1. Zn(0001) on HfN(001) (rock salt structure): r2SCAN+rVV10 work of separation 1.80 J/m², work of adhesion (at most twice the metal's surface energy) 1.15 J/m², contact angle 0 degrees, spacing 2.52 Å
2. Ir(001) on CuAlO2(01−12) (delafossite structure): r2SCAN+rVV10 (remark: this method failed a lab check: a work of adhesion's change between two substrates) work of separation 1.77 J/m², work of adhesion (at most twice the metal's surface energy) 1.77 J/m², contact angle 120 degrees
3. trigonal SnSe2 (0001) on a tetragonal BaCu2O2 (112) substrate: r2SCAN+rVV10 work of separation 0.586 J/m², shortest distance across 2.37 Å, interface dipole 0.720 eV
4. P21/m HfSe3(001) on R-3m Bi2Te3(0001): r2SCAN+rVV10 work of separation 0.284 J/m², shortest distance across 3.82 Å, interface dipole -0.135 eV
5. α-Al (110) on a cubic Ca3BiN (110) substrate: r2SCAN+rVV10 (remark: this method failed a lab check: work of separation) work of separation 1.24 J/m²
6. Fm-3m LaN(100) on P-62m CaP(10-10): r2SCAN+rVV10 work of separation 0.958 J/m², shortest distance across 2.61 Å, interface dipole -0.593 eV
7. bcc Li (100) on a bcc Mo (100) substrate: r2SCAN+rVV10 work of separation 2.06 J/m², shortest distance across 2.73 Å, contact potential -0.840 eV
8. hexagonal Nb4AlC3 (0001) on an α-BiNbO4 (010) substrate: r2SCAN+rVV10 (remark: this method failed a lab check: work of separation) work of separation 3.24 J/m²
9. rhombohedral RbNdS2 (0001) on a rhombohedral Bi2Te3 (0001) substrate: r2SCAN+rVV10 work of separation 0.217 J/m², shortest distance across 3.89 Å, interface dipole -1.87 eV
10. orthorhombic PbZrO3 (001) on a cubic AlSb (100) substrate: r2SCAN+rVV10 work of separation 1.54 J/m², shortest distance across 1.77 Å, interface dipole -2.20 eV
11. tetragonal Ir3Si (001) on a rhombohedral Sb2Te3 (0001) substrate: r2SCAN+rVV10 (remark: this method failed a lab check: work of separation) work of separation 2.08 J/m²
12. cubic NaBr (100) on a cubic BaF2 (110) substrate: r2SCAN+rVV10 work of separation 0.473 J/m², shortest distance across 2.36 Å, interface dipole 2.03 eV